{"formula": "P₂WO₈", "sg": "#2", "case": "H substitutional on O (HO) (site 4 of 6), 1-in-32 replacement", "xc": "optB88-vdW", "remark": "doubtful: it includes the strain energy of another functional's geometry", "substitution energy [eV]": 4.8}
{"formula": "6R-TaSe2", "sg": "R3m", "case": "Te substituting for Se (site 1 of 4), 1 in 16", "xc": "r2SCAN", "remark": "doubtful: it includes the strain energy of another functional's geometry", "substitution energy [eV]": 0.8}
{"formula": "Nb₄W₂Mo₃", "sg": "#164", "case": "Hf substitutional on Nb (HfNb) (14-fold site), 1-in-16 replacement", "xc": "r2SCAN", "substitution energy [eV]": 0.3}
{"formula": "Ni2GaGeO6", "sg": "R3", "case": "Al substituting for Ga, 1 in 4", "xc": "BEEF-vdW", "remark": "doubtful: it includes the strain energy of another functional's geometry", "substitution energy [eV]": -3.0}
{"formula": "Ag₆SiSO₈", "sg": "#141", "case": "Ta substitutional on Ag (TaAg) (5-fold site), 1-in-12 replacement", "xc": "N12", "remark": "doubtful: it includes the strain energy of another functional's geometry", "substitution energy [eV]": -1.9}
{"formula": "Ca3Au2Zn2Sb4", "sg": "P-3m1", "case": "Lu substituting for Ca (12-fold site), 1 in 9", "xc": "r2SCAN", "substitution energy [eV]": 1.2}
{"formula": "MgPt₅As", "sg": "#123", "case": "Sb substitutional on As (SbAs), 1-in-4 replacement", "xc": "PBEsol", "substitution energy [eV]": 0.4}
{"formula": "Y4Zr3O12", "sg": "P-1", "case": "S substituting for O (site 1 of 6), 1 in 24", "xc": "MACE-MPA-0 (machine-learned potential)", "substitution energy [eV]": 3.6}
{"formula": "LaAuZn₂In", "sg": "#119", "case": "Pb substitutional on In (PbIn), 1-in-5 replacement", "xc": "r2SCAN+rVV10+SOC", "remark": "doubtful: it includes the strain energy of another functional's geometry", "substitution energy [eV]": 0.3}
{"formula": "Ga4P3As", "sg": "Pm", "case": "Si substituting for Ga (site 1 of 4), 1 in 16", "xc": "HSE06", "remark": "doubtful: it includes the strain energy of another functional's geometry", "substitution energy [eV]": 1.4}
{"formula": "Ag₃Al", "sg": "#15", "case": "Au substitutional on Ag (AuAg) (next to 8 Ag and 4 Al), 1-in-24 replacement", "xc": "HSE06", "remark": "doubtful: it includes the strain energy of another functional's geometry", "substitution energy [eV]": -0.4}
{"formula": "Ge₆S₃SeTe₂", "sg": "#1", "case": "Sb substitutional on Te (SbTe) (site 1 of 2), 1-in-4 replacement", "xc": "AM05", "remark": "doubtful: it includes the strain energy of another functional's geometry", "substitution energy [eV]": 0.6}
{"formula": "HgZnTe₂", "sg": "#3", "case": "Cd substitutional on Zn (CdZn) (site 2 of 2), 1-in-6 replacement", "xc": "r2SCAN", "substitution energy [eV]": 0.0}
{"formula": "YCu2Al3", "sg": "P6/mmm", "case": "Ca substituting for Y, 1 in 6", "xc": "SG4", "remark": "doubtful: it includes the strain energy of another functional's geometry", "substitution energy [eV]": 0.7}
{"formula": "Hf₂VPd₂Ni₂As₄", "sg": "#6", "case": "Zn substitutional on Pd (Zn_Pd) (10-fold site), 1-in-6 replacement", "xc": "MACE-MPA-0 (machine-learned potential)", "substitution energy [eV]": 0.9}
{"formula": "Sc₈As₃SeS₄", "sg": "#166", "case": "Te substitutional on S (TeS) (site 1 of 2), 1-in-8 replacement", "xc": "r2SCAN", "substitution energy [eV]": 2.4}
{"formula": "Bi₄Ta₂O₁₁", "sg": "#2", "case": "Zr substitutional on Ta (ZrTa) (site 1 of 2), 1-in-4 replacement", "xc": "PBEsol", "substitution energy [eV]": 0.6}
{"formula": "GeCu2O4", "sg": "C2/c", "case": "B substituting for Ge, 1 in 4", "xc": "BEEF-vdW", "remark": "doubtful: it includes the strain energy of another functional's geometry", "substitution energy [eV]": 0.2}
{"formula": "TaTe₄", "sg": "#15", "case": "Co substitutional on Ta (CoTa), 1-in-6 replacement", "xc": "PET-OMat-S (machine-learned potential)", "substitution energy [eV]": 2.3}
{"formula": "Cd7HgSe7Te", "sg": "P3m1", "case": "Ga substituting for Cd (site 1 of 7), 1 in 21", "xc": "PET-OMat-S (machine-learned potential)", "substitution energy [eV]": 0.5}
{"formula": "Sc₂AsSb", "sg": "#194", "case": "Sn substitutional on Sb (SnSb), 1-in-8 replacement", "xc": "HSE06", "remark": "doubtful: it includes the strain energy of another functional's geometry", "substitution energy [eV]": 1.4}
{"formula": "delafossite CuAlO2", "sg": "R-3m", "case": "As substituting for Al, 1 in 7", "xc": "r2SCAN+rVV10", "substitution energy [eV]": 7.6}
{"formula": "InAl₄PAs₄", "sg": "#44", "case": "Ga substitutional on Al (GaAl) (site 2 of 4), 1-in-20 replacement", "xc": "r2SCAN+D3(BJ)-ATM", "substitution energy [eV]": 0.3}
{"formula": "rock-salt ZrN", "sg": "#225", "case": "Rh substitutional on Zr (RhZr), 1-in-16 replacement", "xc": "r2SCAN+SOC", "remark": "doubtful: it includes the strain energy of another functional's geometry", "substitution energy [eV]": 4.4}
{"formula": "tetragonal PtS", "case": "Zr substitutional on Pt (ZrPt), 1-in-16 replacement", "xc": "SOGGA", "substitution energy [eV]": -1.1}
{"formula": "Sn₈Ge₃Si₅", "sg": "#6", "case": "As substitutional on Sn (AsSn) (site 2 of 8), 1-in-16 replacement", "xc": "PET-OMat-S (machine-learned potential)", "substitution energy [eV]": 0.0}
{"formula": "NbRu2Al", "sg": "Fm-3m", "case": "Si substituting for Al, 1 in 8", "xc": "r2SCAN", "substitution energy [eV]": 0.6}
{"formula": "La₂YNi", "sg": "#99", "case": "Fe substitutional on Ni (FeNi), 1-in-8 replacement", "xc": "r2SCAN+rVV10", "substitution energy [eV]": 1.6}
{"formula": "Nb₅As₄", "sg": "#87", "case": "Ta substitutional on Nb (TaNb) (12-fold site), 1-in-15 replacement", "xc": "PBEsol", "substitution energy [eV]": 0.1}
{"formula": "3R-CuInO₂", "case": "Mo substitutional on Cu (MoCu), 1-in-7 replacement", "xc": "WC", "remark": "doubtful: it includes the strain energy of another functional's geometry", "substitution energy [eV]": 2.3}
{"formula": "Ti₂Ru₃Sb₂", "sg": "#160", "case": "Pb substitutional on Sb (PbSb) (11-fold site), 1-in-14 replacement", "xc": "GAM", "remark": "doubtful: it includes the strain energy of another functional's geometry", "substitution energy [eV]": 1.9}
{"formula": "In5As2Sb3", "sg": "Cm", "case": "Si substituting for Sb (site 2 of 3), 1 in 9", "xc": "PBEsol", "remark": "doubtful", "substitution energy [eV]": 1.0}